r2SCAN meta-GGA predicts that Nb4Sr5O15 (space group P-3c1) has an elastic constant (C11) of 255 GPa, an elastic constant (C12) of 105 GPa, an elastic constant (C13) of 77.4 GPa, an elastic constant (C33) of 185 GPa, an elastic constant (C44) of 62.2 GPa and an elastic constant (C14) of 17.3 GPa. r2SCAN meta-GGA predicts that CoFe4B2P (space group I4/mcm) has an elastic constant (C11) of 308 GPa, an elastic constant (C12) of 95.8 GPa, an elastic constant (C13) of 164 GPa, an elastic constant (C33) of 276 GPa, an elastic constant (C44) of 119 GPa and an elastic constant (C66) of 133 GPa. r2SCAN+rVV10 gives AuPdBa2Sb2 (space group P-6m2) an elastic constant (C11) of 113 GPa, an elastic constant (C12) of 62.2 GPa, an elastic constant (C13) of 27.3 GPa, an elastic constant (C33) of 73.4 GPa and an elastic constant (C44) of 26.3 GPa. r2SCAN+rVV10 gives C6H3F3 (space group C2/c) an elastic constant (C11) of 18.5 GPa, an elastic constant (C12) of 15.9 GPa, an elastic constant (C13) of 6.5 GPa, an elastic constant (C22) of 24.1 GPa, an elastic constant (C23) of 1.3 GPa and an elastic constant (C33) of 18.4 GPa. r2SCAN meta-GGA predicts that RhY2As (space group Amm2) has an elastic constant (C11) of 146 GPa, an elastic constant (C12) of 80.7 GPa, an elastic constant (C13) of 77.0 GPa, an elastic constant (C22) of 163 GPa, an elastic constant (C23) of 56.0 GPa and an elastic constant (C33) of 158 GPa. r2SCAN meta-GGA gives Ga3Y3Ge (space group Imm2) an elastic constant (C44) of 47.8 GPa, an elastic constant (C55) of 51.7 GPa and an elastic constant (C66) of 72.0 GPa. r2SCAN meta-GGA predicts that Al3Ti4Sc2C3 (space group C2/c) has an elastic constant (C44) of 86.1 GPa, an elastic constant (C55) of 85.8 GPa, an elastic constant (C66) of 110 GPa, an elastic constant (C15) of 0.9 GPa, an elastic constant (C25) of 2.5 GPa and an elastic constant (C35) of -0.9 GPa. r2SCAN meta-GGA gives NiFe4Zr (space group F-43m) an elastic constant (C11) of 237 GPa, an elastic constant (C12) of 119 GPa and an elastic constant (C44) of 87.2 GPa.